Calculated properties

1. gallium zinc oxide (amorphous, 1 Ga per 5 Zn), O atom (bonded to 4 Zn at 1.85 to 2.06 Å), undefected host, quenched structure no. 3: r2SCAN with semicore states (remark: such values missed their lab check; a learned potential made the glass) ¹⁷O quadrupole coupling C_Q (eQV_zz/h) 1.93 MHz
2. amorphous mixed oxide of indium, gallium and zinc in the atomic proportions 1:4:1, O atom (bonded to 3 Ga; 2.80 Å from the defect) at an O vacancy (charge 0; the missing O was bonded to 1 In and 2 Ga; nearest metals Ga at 1.3 Å, In at 1.9 Å, Ga at 2.0 Å, Zn at 3.3 Å and Ga at 3.4 Å): HSE06 on r2SCAN geometries (remark: such values missed their lab check; a learned potential made the glass) ¹⁷O quadrupole coupling C_Q (eQV_zz/h) 5.05 MHz
3. indium gallium oxide (amorphous, 1 In per 2 Ga), O atom (bonded to 1 In and 2 Ga; 2.22 Å from the defect) at an O vacancy holding one H (charge -1; as H on metal; the missing O was bonded to 2 In and 2 Ga; nearest metals In at 1.8 Å, Ga at 2.0 Å, In at 2.1 Å, Ga at 2.5 Å and Ga at 3.7 Å): r²SCAN (remark: such values missed their lab check; a learned potential made the glass; metals trap two of the electrons, and in HSE06 such forms are almost never as stable as charge +1) ¹⁷O quadrupole coupling C_Q (eQV_zz/h) 5.31 MHz, electric field gradient asymmetry parameter 0.41
4. amorphous mixed oxide of indium, gallium and zinc in the atomic proportions 4:1:1, O atom (bonded to 3 In and 1 Ga at 1.96 to 2.44 Å), undefected host, quenched structure no. 6: r2SCAN with semicore states (remark: such values missed their lab check; a learned potential made the glass) ¹⁷O quadrupole coupling C_Q (eQV_zz/h) 3.44 MHz
5. gallium zinc oxide (amorphous, 2 Ga per 1 Zn), O atom (bonded to 2 Ga and 1 Zn; 3.09 Å from the defect) at an O vacancy (charge 0; the missing O was bonded to 2 Ga and 1 Zn; nearest metals Ga at 1.4 Å, Ga at 1.7 Å, Zn at 2.3 Å, Ga at 3.1 Å and Ga at 3.1 Å): HSE06 on r2SCAN geometries (remark: such values missed their lab check; a learned potential made the glass) ¹⁷O quadrupole coupling C_Q (eQV_zz/h) 5.54 MHz
6. amorphous In-Zn oxide (In:Zn = 1:2), O atom (bonded to 1 In and 3 Zn; 2.99 Å from the defect) at an O vacancy holding two H (charge 0; as two H on metals; the missing O was bonded to 2 In and 1 Zn; nearest metals Zn at 1.8 Å, In at 1.9 Å, In at 2.4 Å, In at 3.1 Å and Zn at 3.6 Å): r²SCAN (remark: such values missed their lab check; a learned potential made the glass) ¹⁷O quadrupole coupling C_Q (eQV_zz/h) 2.90 MHz, electric field gradient asymmetry parameter 0.48
7. amorphous mixed oxide of indium, gallium and zinc in the atomic proportions 5:1:6, O atom (bonded to 1 In and 2 Zn at 1.88 to 2.12 Å), undefected host, quenched structure no. 6: r2SCAN with semicore states (remark: such values missed their lab check; a learned potential made the glass) ¹⁷O quadrupole coupling C_Q (eQV_zz/h) 3.46 MHz
8. amorphous InGaZnO4 of low density (5.53 g/cm³), O atom (bonded to 2 In and 1 Ga; 2.57 Å from the defect) at an O vacancy with one H 2.6 Å away (charge -1; as H on metal; the missing O was bonded to 2 In and 1 Zn; the metals nearest to the vacant site are In at 1.5 Å, In at 1.9 Å, Zn at 3.3 Å, Zn at 3.4 Å and Zn at 3.5 Å): LAK on r2SCAN geometries (remark: such values missed their lab check; a learned potential made the glass; the structure isn't a minimum in HSE06; metals trap two of the electrons, and in HSE06 such forms are almost never as stable as charge +1) ¹⁷O quadrupole coupling C_Q (eQV_zz/h) 5.43 MHz
9. indium gallium oxide (amorphous, 2 In per 1 Ga), O atom (bonded to 1 In and 2 Ga; 3.01 Å from the defect) at interstitial H (charge -1; as a hydroxyl; nearest metals Ga at 2.4 Å, In at 2.7 Å, In at 2.8 Å, Ga at 2.8 Å and In at 3.0 Å): LAK on r2SCAN geometries (remark: such values missed their lab check; a learned potential made the glass; it may ionize in a larger cell; metals trap two of the electrons, and in HSE06 such forms are almost never as stable as charge +1) ¹⁷O quadrupole coupling C_Q (eQV_zz/h) 4.75 MHz
10. indium gallium oxide (amorphous, 3 In per 1 Ga), O atom (bonded to 2 In and 2 Ga; 3.50 Å from the defect) at an O vacancy (charge +2; the missing O was bonded to 3 In; nearest metals In at 2.5 Å, In at 2.6 Å, In at 2.9 Å, Ga at 3.1 Å and In at 3.2 Å): LAK on r2SCAN geometries (remark: such values missed their lab check; a learned potential made the glass; includes a lasting rearrangement of the glass) ¹⁷O quadrupole coupling C_Q (eQV_zz/h) 2.20 MHz
11. indium zinc oxide (amorphous, 2 In per 1 Zn), O atom (bonded to 1 In and 3 Zn; 3.09 Å from the defect) at an O vacancy (charge 0; the missing O was bonded to 1 In and 2 Zn; nearest metals Zn at 1.7 Å, In at 1.8 Å, Zn at 2.4 Å, In at 3.5 Å and In at 3.5 Å): r²SCAN (remark: such values missed their lab check; a learned potential made the glass; includes a lasting rearrangement of the glass) ¹⁷O quadrupole coupling C_Q (eQV_zz/h) 1.75 MHz, electric field gradient asymmetry parameter 0.70
12. gallium zinc oxide (amorphous, 1 Ga per 1 Zn), O atom (of a hydroxyl; neighbours Ga at 1.87 Å (which has 4 O), Zn at 2.04 Å (4 O); H at 0.967 Å; 0.97 Å from the defect) at an O vacancy holding two H (charge +2; as one H on metal and a hydroxyl; the missing O was bonded to 2 Ga and 1 Zn; nearest metals Zn at 1.7 Å, Ga at 1.8 Å, Ga at 3.0 Å, Ga at 3.1 Å and Ga at 3.6 Å): LAK on r2SCAN geometries (remark: such values missed their lab check; a learned potential made the glass; includes a lasting rearrangement of the glass; the sign means little, as η is near 1) ¹⁷O quadrupole coupling C_Q (eQV_zz/h) 6.93 MHz, electric field gradient asymmetry parameter 0.95
13. amorphous In-Ga oxide (In:Ga = 1:5), O atom (bonded to 1 In and 2 Ga; 3.49 Å from the defect) at interstitial H (charge +1; as a hydroxyl; nearest metals Ga at 2.4 Å, Ga at 2.5 Å, Ga at 2.7 Å, Ga at 2.7 Å and In at 3.5 Å): r²SCAN (remark: such values missed their lab check; a learned potential made the glass; includes a lasting rearrangement of the glass) ¹⁷O quadrupole coupling C_Q (eQV_zz/h) 4.81 MHz, electric field gradient asymmetry parameter 0.47
14. gallium zinc oxide (amorphous, 5 Ga per 1 Zn), O atom (bonded to 3 Ga; 2.52 Å from the defect) at interstitial H (charge -1; as a hydroxyl; nearest metals Zn at 2.3 Å, Ga at 2.3 Å, Ga at 2.4 Å, Ga at 2.7 Å and Ga at 3.0 Å): r²SCAN (remark: such values missed their lab check; a learned potential made the glass; metals trap two of the electrons; includes a lasting rearrangement of the glass) ¹⁷O quadrupole coupling C_Q (eQV_zz/h) 5.62 MHz, electric field gradient asymmetry parameter 0.59
15. amorphous mixed oxide of indium, gallium and zinc in the atomic proportions 1:1:2, O atom (bonded to 2 In and 1 Ga at 1.84 to 2.15 Å), undefected host, quenched structure no. 8: LAK on r2SCAN geometries (remark: such values missed their lab check; a learned potential made the glass) ¹⁷O quadrupole coupling C_Q (eQV_zz/h) 4.10 MHz
16. Ga2O3 with an amorphous structure, O atom (neighbours Ga at 1.85 Å (which has 4 O), Ga at 1.87 Å (4 O), Ga at 1.95 Å (5 O); 3.12 Å from the defect) at an O vacancy (charge 0; the missing O was bonded to 3 Ga; nearest metals Ga at 1.6 Å, Ga at 1.7 Å, Ga at 1.8 Å, Ga at 3.2 Å and Ga at 3.4 Å): LAK on r2SCAN geometries (remark: such values missed their lab check; a learned potential made the glass) ¹⁷O quadrupole coupling C_Q (eQV_zz/h) 5.91 MHz, electric field gradient asymmetry parameter 0.32